MnP-type PtGe (space group Pnma, #62), +1.5% biaxial strain in the (100) plane by r2SCAN meta-GGA -> longest Ge bond length in the first coordination shell 2.690 Å, lattice strain perpendicular to the (100) planes -1.517 %
orthorhombic ZnGeO3 (space group Amm2, #38), +1.6% uniaxial strain along [010] by r2SCAN meta-GGA -> longest Ge bond length in the first coordination shell 1.808 Å, average lateral strain -0.578 %
orthorhombic ordered Si0.5Ge0.5Cl2 (space group Pmn21, #31), +1% biaxial strain in the (100) plane by HSE06+D3 -> longest Ge bond length in the first coordination shell 2.408 Å, lattice strain perpendicular to the (100) planes -0.128 %
orthorhombic TiGeSi2O8 (space group Immm, #71), -0.8% biaxial strain in the (001) plane by r2SCAN meta-GGA -> longest Ge bond length in the first coordination shell 1.953 Å, lattice strain perpendicular to the (001) planes 0.193 %